Formula; Symmetry; Functional; Remark; Result
cubic Co₂NiGa; F4̄3m; r²SCAN+rVV10; -; heat of formation -0.13 eV atom⁻¹
monoclinic PbGe₂F₆; C2/m; PET-MAD-S 1.6 (machine-learned potential); -; K_0 29 GPa
orthorhombic SbO₂At; Cmcm; HSE12s; doubtful; electronic DOS in a window of about ±0.2 eV centered on the Fermi energy 0.244 states/eV per atom
SrYAuSe3; Cmcm; PBEsol; -; theoretical E_g 1.05 eV
rhombohedral In₂Al₃N₅; R3̄m; PBEsol; -; volume 10.0 Å³ per atom
tetragonal IrAgSn₄; P4/mmm; r2SCAN; doubtful; Drude ħω_p (c-axis component) 5.995 eV
Sc3InN4; Pm-3m; MACE-MPA-0+D3(BJ) (machine-learned potential); -; volume 11.5 Å³ per atom
rhombohedral CdZn₄S₅; R3m; PBEsol; -; m_e* 0.16 m0